Simulation summary

compound; space group; case; expt.; theory; result
fluoborite (Mg3(BO3)F3); -; -; density = 2.98 g/cm³ (fluoborite, natural mineral); DFT (r2SCAN); "ρ_calc 3.02 g/cc; energy above the convex hull of competing phases -21 meV per atom; crystal binding energy relative to isolated atoms 5.59 eV per atom"
Rb4HfS4; P-421c, tetragonal; -; -; DFT-PBE; "ρ_calc 3.34 g/cc; energy above the convex hull of competing phases -29 meV per atom; crystal binding energy relative to isolated atoms 3.79 eV per atom"
CoV2O6; C2, monoclinic; -; -; r2SCAN+U; "ρ_calc 2.86 g/cc; energy above the convex hull of competing phases 31 meV per atom"
LaRuRh2Ge2; Cmmm, orthorhombic; -; -; DFT (r2SCAN); "ρ_calc 9.36 g/cc; energy above the convex hull of competing phases 56 meV per atom; crystal binding energy relative to isolated atoms 5.57 eV per atom; electronic DOS g(E_F) 0.33 per eV per atom"
BaSb; C2/m; -; -; r2SCAN+rVV10; "ρ_calc 5.45 g/cc; energy above the convex hull of competing phases 40 meV per atom; crystal binding energy relative to isolated atoms 3.69 eV per atom; electronic DOS g(E_F) 0.08 per eV per atom"
Na3CaNi4O8; C2/m; -; -; DFT (r2SCAN); "ρ_calc 4.86 g/cc; energy above the convex hull of competing phases 38 meV per atom; crystal binding energy relative to isolated atoms 4.48 eV per atom; electronic DOS g(E_F) 0.07 per eV per atom"
Rb3PbSb3; Cm, monoclinic; -; -; r2SCAN+rVV10; "ρ_calc 4.79 g/cc; energy above the convex hull of competing phases 28 meV per atom; crystal binding energy relative to isolated atoms 2.47 eV per atom; electronic DOS g(E_F) 0.03 per eV per atom"
MoCl3·H2O; P-1, triclinic; -; -; DFT-PBE; "ρ_calc 2.41 g/cc; crystal binding energy relative to isolated atoms 3.55 eV per atom"
SrMnCuP2; P3m1; -; -; DFT (r2SCAN); "ρ_calc 4.51 g/cc; energy above the convex hull of competing phases 49 meV per atom; crystal binding energy relative to isolated atoms 3.91 eV per atom; electronic DOS g(E_F) 0.34 per eV per atom"
K2Cu2HfSe4; C2/m, monoclinic; -; -; DFT (r2SCAN); "ρ_calc 5.56 g/cc; energy above the convex hull of competing phases 1 meV per atom; crystal binding energy relative to isolated atoms 4.03 eV per atom"
K2Ba2Te2O9; P-3m1, trigonal; -; -; DFT (r2SCAN); "ρ_calc 5.52 g/cc; energy above the convex hull of competing phases 121 meV per atom; crystal binding energy relative to isolated atoms 4.25 eV per atom"
UNi3Al2; P6/mmm, hexagonal; spin polarisation off; -; DFT (r2SCAN); "ρ_calc 8.98 g/cc; crystal binding energy relative to isolated atoms 4.72 eV per atom; electronic DOS g(E_F) 1.453 per eV per atom"
Y4MgCu2Bi; I4/mcm, tetragonal; -; -; DFT (r2SCAN); "ρ_calc 6.02 g/cc; energy above the convex hull of competing phases -31 meV per atom; crystal binding energy relative to isolated atoms 4.00 eV per atom; electronic DOS g(E_F) 0.74 per eV per atom"
MgZrS2; P63/mmc; no spin; -; DFT (r2SCAN); "ρ_calc 4.25 g/cc; crystal binding energy relative to isolated atoms 4.99 eV per atom"
spinel-type Li2MoO4; -; -; Li2MoO4 (R-3): density = 3.03 g/cm³ (single crystal); DFT (r2SCAN); "ρ_calc 3.88 g/cc; energy above the convex hull of competing phases 15 meV per atom; crystal binding energy relative to isolated atoms 5.19 eV per atom"
NaGaTeO5; P-1, triclinic; -; -; DFT (r2SCAN); "ρ_calc 4.81 g/cc; energy above the convex hull of competing phases 45 meV per atom; crystal binding energy relative to isolated atoms 4.14 eV per atom"
NaCaIr; F-43m, cubic; -; -; DFT (r2SCAN); "ρ_calc 5.68 g/cc; crystal binding energy relative to isolated atoms 3.15 eV per atom; electronic DOS g(E_F) 0.065 per eV per atom"
Ba2MnO3; C2/c, monoclinic; -; -; r2SCAN+U; "ρ_calc 5.86 g/cc; energy above the convex hull of competing phases -20 meV per atom"
ScGa2; Imma, orthorhombic; -; -; DFT-PBE; "ρ_calc 5.62 g/cc; energy above the convex hull of competing phases 3 meV per atom; crystal binding energy relative to isolated atoms 3.69 eV per atom; electronic DOS g(E_F) 0.59 per eV per atom"
CdInO2Cl; P-3m1; -; -; rev-vdW-DF2; "ρ_calc 5.59 g/cc; energy above the convex hull of competing phases 119 meV per atom"
YCuS2; P212121, orthorhombic; -; -; r2SCAN+rVV10; "ρ_calc 4.55 g/cc; energy above the convex hull of competing phases 65 meV per atom; crystal binding energy relative to isolated atoms 5.22 eV per atom"
Co3Ge; Pm-3m, cubic; -; -; DFT (r2SCAN); "ρ_calc 8.92 g/cc; electronic DOS g(E_F) 0.69 per eV per atom"
Ti6ZnGe; Fm-3m, cubic; -; -; DFT (r2SCAN); "ρ_calc 5.53 g/cc; energy above the convex hull of competing phases 29 meV per atom; crystal binding energy relative to isolated atoms 4.47 eV per atom; electronic DOS g(E_F) 0.77 per eV per atom"
chalcopyrite BeCN2; I-42d, tetragonal; -; -; DFT-PBE; "ρ_calc 3.29 g/cc; crystal binding energy relative to isolated atoms 5.89 eV per atom"
KAgPdBr6; R3; -; -; r2SCAN+rVV10; "ρ_calc 4.95 g/cc; energy above the convex hull of competing phases 37 meV per atom; crystal binding energy relative to isolated atoms 2.64 eV per atom"
KAlTe2; C2/c, monoclinic; -; -; r2SCAN+rVV10; "ρ_calc 3.74 g/cc; crystal binding energy relative to isolated atoms 3.34 eV per atom"
CaFeO2Br; C2/m, monoclinic; -; -; r2SCAN+U; "ρ_calc 4.00 g/cc; energy above the convex hull of competing phases -16 meV per atom"
scheelite-type ZrGeO4; -; -; -; DFT-PBE; "ρ_calc 5.86 g/cc; energy above the convex hull of competing phases -8 meV per atom; crystal binding energy relative to isolated atoms 6.25 eV per atom"
LaAcF6; P21/m, monoclinic; -; -; DFT-PBEsol; ρ_calc 6.78 g/cc
MnFeCo3; Cm, monoclinic; -; -; DFT (r2SCAN); "ρ_calc 8.22 g/cc; energy above the convex hull of competing phases 45 meV per atom; crystal binding energy relative to isolated atoms 4.53 eV per atom; electronic DOS g(E_F) 0.46 per eV per atom"
Li3NiF5; P1, triclinic; -; -; r2SCAN+U; ρ_calc 3.41 g/cc
ZnGa2GeN4; Pmn21, orthorhombic; -; -; DFT-PBE; "ρ_calc 5.90 g/cc; energy above the convex hull of competing phases -1 meV per atom; crystal binding energy relative to isolated atoms 4.21 eV per atom"